First-principles data

sulfur interstitial in the subsurface region of C54-TiSi2(111) (Si-terminated) (axes a < b < c, 1.5 S atoms/nm², most stable site 2.15 to 4.3 Å deep) was studied in rev-vdW-DF2 (remark: the clean surface is partly reconstructed; metastable, as a structure with a displaced host atom lies over 1 eV lower), where its S local vibrational mode (LVM) frequency, lowest of three, host frozen equals 256 cm^-1, its S vib. freq. (fixed host, 2nd highest of 3 modes) equals 273 cm^-1 and its highest of the three vibrational frequencies of S (host atoms fixed) equals 480 cm^-1.
atomic S on the Cu(110) surface (1.8 S atoms/nm², most stable site) was studied in rev-vdW-DF2, where its S local vibrational mode (LVM) frequency, lowest of three, host frozen equals 125 cm^-1, its S vib. freq. (fixed host, 2nd highest of 3 modes) equals 166 cm^-1 and its highest of the three vibrational frequencies of S (host atoms fixed) equals 226 cm^-1.